Computed values

Within r2SCAN meta-GGA, TiCo₃ (P6₃/mmc, #194) (remark: doubtful) is found to have a mean density of states in a window of roughly ±0.4 eV centred on EF of 0.815 states/eV per atom, a spin polarization near EF of -83.01 % and a largest local magnetic moment (spin contribution) of 1.357 Bohr magnetons. Within HISS, Nb substituting for Ta in TaPt2Ni (Pmmn) (1 in 8) is found to have a mean density of states in a window of roughly ±0.4 eV centred on EF of 0.329 states/eV per atom. Within r2SCAN meta-GGA, a neutral Mo antisite on the S site (MoS) (next to 2 Mo and 1 Ti) in a sheet of TiMoReS₆ (27-site supercell) is found to have a mean density of states in a window of roughly ±0.4 eV centred on EF of 0.204 states/eV per atom. Within rev-vdW-DF2, a neutral Te antisite on the Se site (TeSe) in PtSeTe (P-3m1, #164) (24-site supercell) is found to have a mean density of states in a window of roughly ±0.4 eV centred on EF of 0.375 states/eV per atom. A Ga atom occupying an Al lattice site (GaAl) (site 2 of 2) in Ag₃CuAl₂ (P3m1, #156) (1/8 substitution) was studied in BLYP, where its mean density of states in a window of roughly ±0.4 eV centred on EF equals 0.289 states/eV per atom. A neutral Se antisite on the Mo site (SeMo) in TiMoSe₄ (Cm, #8) (36-site supercell) was studied in HSE06+D3(BJ), where its mean density of states in a window of roughly ±0.4 eV centred on EF equals 0.234 states/eV per atom. Within HSE06 hybrid DFT, Fe substituting for Al (site 2 of 7) in MoAl4 (Cm) (1 in 24) is found to have a mean density of states in a window of roughly ±0.4 eV centred on EF of 0.241 states/eV per atom, a spin polarization near EF of 14.51 %, a total magnetic moment per cell of 3.784 Bohr magnetons and a largest local magnetic moment (spin contribution) of 3.439 Bohr magnetons. Ba2Cu3BiO6 (P4/mmm) was studied in r2SCAN+SOC, where its mean density of states in a window of roughly ±0.4 eV centred on EF equals 0.412 states/eV per atom. A Br atom occupying a Se lattice site (BrSe) (next to 3 Pt) in Pt₃NiSe₈ (R-3m, #166) (1/32 substitution) was studied in OFR2, where its mean density of states in a window of roughly ±0.4 eV centred on EF equals 0.276 states/eV per atom. RuIrO4 (I41md) was studied in DFT (PBEsol), where its mean density of states in a window of roughly ±0.4 eV centred on EF equals 0.483 states/eV per atom, its Hill-averaged shear modulus GH equals 103.8 GPa, its isotropic Young's modulus in the Voigt–Reuss–Hill (VRH) scheme equals 278.5 GPa, its elastic constant C11 equals 534.9 GPa, its elastic constant C12 equals 70.21 GPa and its elastic constant C13 equals 212.6 GPa. Within HSE06 hybrid DFT, Ti2Pd5 (P-1) is found to have a mean density of states in a window of roughly ±0.4 eV centred on EF of 0.448 states/eV per atom. Hf2TaS4Te2 (P3m1) was studied in rVV10, where its mean density of states in a window of roughly ±0.4 eV centred on EF equals 0.385 states/eV per atom. Within HSE06 hybrid DFT, a Mg atom occupying an Al lattice site (MgAl) (site 3 of 4) in GaAl₂N₂P (P3m1, #156) (1/16 substitution) is found to have a mean density of states in a window of roughly ±0.4 eV centred on EF of 0.045 states/eV per atom. A neutral Al vacancy defect (VAl) (next to 9 Al, 2 La and 1 Pd) in LaPdAl₁₁ (P-1, #2) (26-site supercell) was studied in r2SCAN+rVV10, where its mean density of states in a window of roughly ±0.4 eV centred on EF equals 0.409 states/eV per atom. Within DFT (PBEsol), a neutral Nb vacancy defect (VNb) in Nb₂Cr (I4/mmm, #139) (27-site supercell) is found to have a mean density of states in a window of roughly ±0.4 eV centred on EF of 1.148 states/eV per atom. Within SCAN+rVV10, a neutral Ga antisite on the In site (GaIn) (site 3 of 4) in In₉GaSn₂ (P4/mmm, #123) (24-site supercell) is found to have a mean density of states in a window of roughly ±0.4 eV centred on EF of 0.456 states/eV per atom. Sr₂Ir₂Si₅Ge (Amm2, #38) was studied in DFT-LDA, where its mean density of states in a window of roughly ±0.4 eV centred on EF equals 0.369 states/eV per atom. A Cd atom occupying a Zn lattice site (CdZn) in Mg₃AuZn₂ (P4/mmm, #123) (1/8 substitution) was studied in DFT (PBEsol), where its mean density of states in a window of roughly ±0.4 eV centred on EF equals 0.294 states/eV per atom. A Pb atom occupying a Mo lattice site (PbMo) (6-fold site) in WMo₉Ge₆ (C2, #5) (1/18 substitution) was studied in r2SCAN+rVV10+SOC, where its mean density of states in a window of roughly ±0.4 eV centred on EF equals 0.709 states/eV per atom. A Pt atom occupying a Ni lattice site (PtNi) (site 3 of 3) in PdNi₅ (P-3m1, #164) (20% Pt substitution) was studied in HSE06 hybrid DFT, where its mean density of states in a window of roughly ±0.4 eV centred on EF equals 0.335 states/eV per atom, its spin polarization near EF equals -25.18 %, its total magnetic moment per cell equals 4.349 Bohr magnetons and its largest local magnetic moment (spin contribution) equals 1.232 Bohr magnetons. In substituting for Sn (next to 4 Au and 2 Sb) in AuSn3Sb2 (I4/mmm) (1 in 15) was studied in r2SCAN+SOC, where its mean density of states in a window of roughly ±0.4 eV centred on EF equals 0.443 states/eV per atom. Within HSE12s, NiAg₇ (Fmmm, #69) is found to have a mean density of states in a window of roughly ±0.4 eV centred on EF of 0.265 states/eV per atom. A Br atom occupying a B lattice site (BrB) in AlB2-type NbB₂ (P6/mmm, #191) (1/16 substitution) was studied in r2SCAN meta-GGA, where its mean density of states in a window of roughly ±0.4 eV centred on EF equals 0.330 states/eV per atom. Within DFT-LDA, a Ni atom occupying a Zr lattice site (NiZr) in ZrB₂ (P-3m1, #164) (1/18 substitution) is found to have a mean density of states in a window of roughly ±0.4 eV centred on EF of 0.166 states/eV per atom.